DFT results

Calculations on F substituting for one Ru atom at a depth of 0.7 Å in Ru(10-10) (optimized geometry has F off its nominal site) with r2SCAN+rVV10 on rescaled rev-vdW-DF2 geometries (remark: the same calculation in rev-vdW-DF2 missed its lab check on pure metals; metastable, as the impurity lies lower away from the site) yield a ΔE for host + HF(g) → host with F replacing one Ru + ½ H2(g) + Ru(s) of 0.93 eV and an E_seg (vs. equivalent site 4.6 Å deep, negative when this site is preferred) of -3.45 eV.
Calculations on a free pair of neutral calcium and mercury atoms (lowest-energy state found, with respect to the isolated atoms) with scalar-relativistic r2SCAN (remark: not checked against measurements) yield an interaction potential at an internuclear distance of 1.3 Å of 50.91 eV, an interaction potential at an internuclear distance of 1.4 Å of 35.05 eV, an interaction potential at an internuclear distance of 1.5 Å of 24.50 eV, an interaction potential at an internuclear distance of 1.6 Å of 17.39 eV, an interaction potential at an internuclear distance of 1.8 Å of 8.958 eV and an interaction potential at an internuclear distance of 2 Å of 4.652 eV.
With r2SCAN+rVV10//rev-vdW-DF2, we obtain for the reaction RhCl* + H* → Rh* + HCl* on Al/Rh-terminated RhAl(110) (remark: this method puts whole depositions too far uphill) a reaction energy with each species adsorbed separately of 1.66 eV.
With r2SCAN with half a core hole, we obtain for an O atom (neighbours Ga at 1.92 Å (which has 4 O), Zn at 1.97 Å (4 O), In at 2.13 Å (5 O), Zn at 2.25 Å (5 O); 2.48 Å from the defect) at an O vacancy (charge 0; the missing O was bonded to 3 In and 1 Ga; nearest metals Ga at 1.8 Å, In at 2.0 Å, In at 2.3 Å, In at 2.6 Å and Ga at 3.6 Å) in amorphous form of InGaZnO4 (remark: such values missed their lab check; a learned potential made the glass; it may ionize in a larger cell) a ΔE_onset (O K-edge XAS, relative to the same atom without the defect) of -0.72 eV and an E_centroid(with defect) − E_centroid(without defect) for the same atom's O K-edge absorption of -0.42 eV.
With DFT-HSE06, we obtain for Ga on Si's site next to Ga on Si's site in diamond cubic Si [Fd-3m] (charge -1, spin 1/2, about D3d symmetry, nucleus: Si with 4 Si at 2.36 Å, 6.54 Å from the atom with the most spin, mean of 6 alike) (remark: the isotropic part lacks core polarization) a ²⁹Si principal hyperfine coupling constant (smallest in magnitude) of 0.07 MHz, an intermediate-magnitude principal value of the ²⁹Si hyperfine tensor of 0.07 MHz and a ²⁹Si A-tensor eigenvalue of greatest magnitude of -0.97 MHz.
Calculations on the reaction MoCl5 → MoCl4* + Cl* at a full inhibitor layer of acetylacetone (enol) (bound by Hacac + OH* → C5H7O2* + H2O; 3.0 per nm²) on hydroxylated monoclinic ZrO2 (-111) surface with a bridging OH density of 4.5 nm⁻² (surface cell area 1.33 nm²) with r2SCAN+rVV10 (remark: an unconfirmed saddle) yield a Bader atomic charge of the Zr atom taking part in the reaction, at the transition state of 2.67 e, a Bader atomic charge of the O atom taking part in the reaction, at the transition state of -0.98 e, a Bader atomic charge of the Mo atom taking part in the reaction, at the transition state of 2.21 e and a Bader atomic charge of the Cl atom taking part in the reaction, at the transition state of -0.70 e.
Calculations on the reaction CoCp2* → Co(cyclo[CCHCHCHCH])(Cp)* + H* on Co/Si-terminated CoSi(100) precovered with 20.5 Co per nm² (1.56 nm² cell) with harmonic transition-state theory on optB88-vdW//rev-vdW-DF2 (remark: the same calculation in rev-vdW-DF2 missed its lab check on clean surfaces' barriers; may be too fast, as any rise to the separated fragments isn't counted) yield a log10 of the reaction probability per gas-surface collision at 300 °C of 0.0.
With PBE0-D3(BJ)//ωB97X-D3(BJ), we obtain for gaseous HCOF (name: formyl fluoride) an ionisation energy (vertical) of 12.50 eV and an adiabatic ionization energy of 12.11 eV.
With DFT-HSE06, we obtain for Al on Ti's site in tetragonal SrTiO3 [I4/mcm] (charge +1, spin 1, about C1 symmetry, nucleus: Al with 6 O at 1.87 to 1.94 Å, part of the defect, 1.94 Å from the atom with the most spin) (remark: some of the distortion may be the host's own) a quadrupole coupling constant CQ(²⁷Al) of -2.93 MHz, a η_EFG of 0.09, a ∫(ρ↑ − ρ↓) dV over the atom's Voronoi cell of -0.018 electrons, a l = 0 projected spin population in the atom's PAW sphere of -0.004 electrons, a spin-up minus spin-down p occupation in the atom's PAW sphere of -0.008 electrons and a d-projected spin magnetization within the atom's PAW sphere of -0.006 electrons.
With HSE06-D3(BJ)//r2SCAN+rVV10, we obtain for the reaction O-H* + WF6 → O-WF5* + HF (first ligand exchange) on α-cristobalite SiO2(101) with 4.9 single silanols per nm² (1.63 nm² cell) (remark: r2SCAN+rVV10 missed its lab check on barriers) a surface reaction barrier from the adsorbed reactant, E_act of 0.83 eV, a transition-state energy relative to the separated reactants of 0.43 eV, a reverse barrier from the adsorbed products of 0.80 eV and an energetic span of the reaction path, desorption included (largest rise from any state to a later one) of 0.83 eV.
Calculations on the gas-phase ligand exchange Pt(acac)2 + SiH2Cl2 → Pt(acac)Cl + SiH2ClOC(CH3)(CHC(CH3)(O)) (acac: acetylacetonate) with transition-state theory with Eckart tunneling on r2SCAN-D4//ωB97X-D3(BJ) (remark: not checked against measurements) yield a log₁₀[k∞(100 °C)/(cm³ molec⁻¹ s⁻¹)] of -31.1, a log₁₀[k∞(200 °C)/(cm³ molec⁻¹ s⁻¹)] of -27.7, a log₁₀[k∞(300 °C)/(cm³ molec⁻¹ s⁻¹)] of -25.4 and a log₁₀[k∞(400 °C)/(cm³ molec⁻¹ s⁻¹)] of -23.8.
Calculations on regular In-O bond near the a-HfO2/a-InGaZn4O7 interface (0.7 Å into the amorphous InGaZn4O7 from interface 2, total charge 0, reaction: In-O + H2 → In-H + H-O) with DFT-HSE06 (remark: one path at one site in one model; not checked against measurements) yield a forward barrier height of 1.44 eV, a reverse barrier of 1.44 eV and a reaction energy ΔEr (EFS − EIS) of 0.01 eV.
With r2SCAN+rVV10, we obtain for an antiparallel bilayer of HfSe2 with its upper layer shifted 5/12 of the cell's long diagonal from AbC CbA stacking (at +4% biaxial strain, sites lettered from the bottom, anions in capitals, AbC AcB is at 1/3) (remark: not checked against measurements) a total energy minus that of the AbC AcB-stacked structure of 7.99 meV per unit cell, a spacing of the atomic planes bounding the van der Waals gap of 3.257 Å and a potential step (top vacuum minus bottom vacuum) of 22.1 mV.
Calculations on Ti(N(CH3)2)4 adsorbed on Si-terminated C54-TiSi2(111) with rev-vdW-DF2 yield a shortest adsorbate-to-substrate Ti–Si bond distance of 2.94 Å, a d_min(Ti_ads-Ti_surf) of 3.18 Å, a shortest adsorbate-to-substrate N–Si bond distance of 1.86 Å, a longest Ti-N bond length in the adsorbate of 2.31 Å and a longest C-N bond length in the adsorbate of 1.48 Å.
Calculations on gaseous GeF4(NHMe2)⁺ (doublet, in loosely held pieces, cation of: (dimethylamine)tetrafluorogermanium) with ωB97X-D3(BJ) yield a Ge partial atomic charge (Hirshfeld) of 0.80 e, a Hirshfeld q_min(F) of -0.19 e, a maximum F partial atomic charge (Hirshfeld) of -0.17 e, an unpaired spin population on germanium from Hirshfeld analysis of 0.00 and a spin population (Hirshfeld) of each fluorine atom of 0.00.
With DD-RSH-CAM, we obtain for a substitutional antimony impurity at the lithium site in LiNbO3-type LiTaO3 (remark: this charge state isn't settled) a dNN(Sb–O) at q = +4 of 1.94 Å, an off-centre displacement of the Sb atom at charge +4 of 0.19 Å, a dNN(Sb–O) at q = +2 of 2.17 Å and an off-centre displacement of the Sb atom at charge +2 of 0.05 Å.
With DD-r2SCAN, we obtain for a complex of a substitutional sodium impurity at the magnesium site and a vacant magnesium site in MgO (most stable geometry for each charge state) (remark: the supercell may bias an open shell's anisotropy; not checked against measurements) an algebraically smallest eigenvalue of Pij, the elastic dipole tensor, in the 0 charge state (positive if the crystal expands) of 6.7 eV, an intermediate principal elastic dipole component, charge 0 (sign convention: positive = expansive) of 9.6 eV and a P1 in the 0 charge state (elastic dipole principal values ordered P1 ≥ P2 ≥ P3, positive for dilatation of the crystal) of 10.2 eV.
Calculations on the gas-phase reaction [Zr(OH)4]2 → 2 Zr(OH)4 with a collision-limit estimate on CCSD(T)//PBE0-D3(BJ) (remark: not checked against measurements) yield a log10 k∞ (s⁻¹), upper bound, 200 °C of 5.7, a log10 k∞ (s⁻¹), upper bound, 300 °C of 8.5 and a log10 k∞ (s⁻¹), upper bound, 400 °C of 10.5.
Calculations on the reaction MoO2Cl* + H2 → MoHOCl(OH)* on (0001) face of AlN with NH2 on three quarters of the surface aluminum atoms and NH3 on the remainder, after MoO2Cl2 converts one N-H* site to N-MoO2Cl* with loss of HCl (surface cell area 1.00 nm², p = 10 Pa) with transition-state theory on HSE06-D3(BJ)//r2SCAN+rVV10 (remark: not checked against measurements; the polar slab has an unscreened field; the precursor's own reaction is doubtful; the product can fall back, so it assumes a further step that takes 1 s; the reference surface relaxed to a lower form; with estimated vibrations) yield a common logarithm of the net per-site reaction rate in s⁻¹ at 150 °C, competition from other reactions ignored of -20.8, a common logarithm of the net per-site reaction rate in s⁻¹ at 250 °C, competition from other reactions ignored of -19.2, a common logarithm of the net per-site reaction rate in s⁻¹ at 350 °C, competition from other reactions ignored of -18.1 and a common logarithm of the net per-site reaction rate in s⁻¹ at 450 °C, competition from other reactions ignored of -17.4.
Calculations on an O atom (bonded to 1 In and 2 Ga at 1.80 to 2.11 Å) in indium gallium oxide (amorphous, 1 In per 2 Ga) (quenched, defect-free, sample ID 2) with DFT-r2SCAN (remark: such values missed their lab check; a learned potential made the glass) yield a ¹⁷O QCC (C_Q) of -4.21 MHz and a quadrupolar asymmetry of 0.82.
With PBEsol on r2SCAN geometries, we obtain for a knocked-on silicon atom in Si3N4 (β-Si3N4 structure, PKA coordinated by 4 N, 182-atom supercell, 0 K, recoil toward a bonded neighbor ~3° off that bond axis, 3° from the direction to a bonded atom, 90° from the c axis, impact parameter 0.1 Å with the N atom 1.7 Å ahead, single trajectory at a PKA energy of 22.6 eV) (remark: not checked against measurements) a trajectory's peak potential energy above that of the defect-free crystal of 15.45 eV.
With r2SCAN on r2SCAN+rVV10 geometries, we obtain for a surface Cu atom (bonded to 9 Cu, and to O of the adsorbate; level with the adsorbate-free surface's top heavy atom; one of 6 alike) beside reacted HO2 (split into OH (on Cu) and O (on Cu)) on bare Cu(111) slab (at a coverage of 1.14/nm²) (remark: other products may be lower) an initial-state Bader charge of Cu (no core hole) of 0.20 e, an atoms-in-molecules (AIM) charge on Cu with the core vacancy present and its charge counted of 0.69 e and an initial-state Cu 2p3/2 CLS range over like atoms (max − min) of 0.38 eV.
With r2SCAN+rVV10, we obtain for Ir_3/TiN(111)-Ti (clean surface, Ti-terminated) (lowest-energy isomer identified, without surface reaction) (remark: this method missed its lab check; the slab's magnetism may be an artefact) a ΔE per atom relative to bulk metal of -0.39 eV and an energy released per atom on forming the adsorbed cluster from free gas-phase atoms (positive if exothermic) of 7.96 eV.
With vdW-DF2, we obtain for HfCl4 adsorbate on the clean (111) surface of rhodium (associative (non-dissociative) adsorption at 1.01 nm⁻²) a shortest Hf(adsorbate)-Rh(surface) bond length of 2.56 Å.
Calculations on the gas-phase reaction CH2NH → CH2N + H with a collision-limit estimate on CCSD(T)//PBE0-D3(BJ) with Lindemann falloff (remark: not checked against measurements) yield a lg(k_upper / s⁻¹) at 300 °C, 100 Pa of N2 of -20.5.
With CCSD(T)//ωB97X-D3(BJ), we obtain for the gas-phase dissociative electron attachment e⁻ + BBrI → BI + Br⁻ (remark: not checked against measurements) a thermodynamic threshold (T = 0 K) of -0.48 eV.
With DFT-r2SCAN, we obtain for a complex of a substitutional fluorine impurity at the carbon site and a substitutional gallium impurity at the silicon site in 4H-SiC [P6_3mc] (4H polytype, charge 0, Cs symmetry, atom: the defect's F, with 1 Si and 1 Ga as neighbours) a Si–F–Ga bond angle of 145 deg.
Calculations on the aqueous cleavage of the Si-O bond of Si(OH)F2-OSiH3 (a cluster model of SiO2) by HF2⁻ (no further explicit waters, etchant at 1 mol/L, associative path) with LC-ωPBE-D3(BJ)/SMD//B3LYP-D4 (remark: this method missed its lab check; with so few waters the separated reactants lie too high, so the etchant seems too reactive) yield a Gibbs free energy of the reactant complex relative to the separated reactants at 25 °C of -0.4 kJ/mol, a ΔG‡(TS1) vs. separated reactants (Si–F formation, 25 °C) of 13.5 kJ/mol, a G(adduct intermediate) − G(separated reactants) at 25 °C of -15.3 kJ/mol, a Gibbs free energy ΔG at 25 °C of the second transition state, in which the Si–O bond breaks and H is transferred, referenced to infinitely separated reactants of 33.6 kJ/mol and a relative free energy of the product complex (PC) at 25 °C, with the sum of the isolated reactants set to zero of -26.5 kJ/mol.
Calculations on a substitutional mercury impurity at the gallium site in β-Ga2O3 [C2/m] (gallium site having 6 oxygen neighbours, mean distance 2.00 Å, excess of spin-up over spin-down worth 2 μB at charge +1 and 1 μB at charge 0) with DFT-r2SCAN (remark: the host also self-traps holes; from an extrapolated curve; such barriers missed their lab check, and real ones can be far lower) yield a classical activation energy for hole capture at charge 0, from the CC diagram of 0.01 eV and a ΔEb for h⁺ capture (Marcus), initial charge state 0 of 0.01 eV.
With PW6B95-D3(BJ)//ωB97X-D3(BJ), we obtain for the exchange reaction BCl3(g) + SiH3N(CH3)2(g) → BCl2N(CH3)2(g) + SiH3Cl(g) (remark: not checked against measurements) a H(products) − H(reactants) at 298 K of -108.9 kJ/mol.
Calculations on the reaction SiF* + H* → HF* + Si* on Si-terminated hexagonal MoSi2(10-11) with rev-vdW-DF2 (remark: this method missed its lab check) yield an activation barrier from reactants adsorbed at infinite separation of 1.96 eV.
Calculations on a free pair of neutral potassium and iridium atoms (lowest-energy state found, with respect to the isolated atoms) with scalar-relativistic CCSD(T) (remark: not checked against measurements) yield an interaction potential at an internuclear distance of 0.4 Å of 3882.9 eV, an interaction potential at an internuclear distance of 0.45 Å of 2732.8 eV, an interaction potential at an internuclear distance of 0.5 Å of 1970.8 eV, an interaction potential at an internuclear distance of 0.6 Å of 1096.4 eV, an interaction potential at an internuclear distance of 0.7 Å of 642.0 eV and an interaction potential at an internuclear distance of 0.8 Å of 379.5 eV.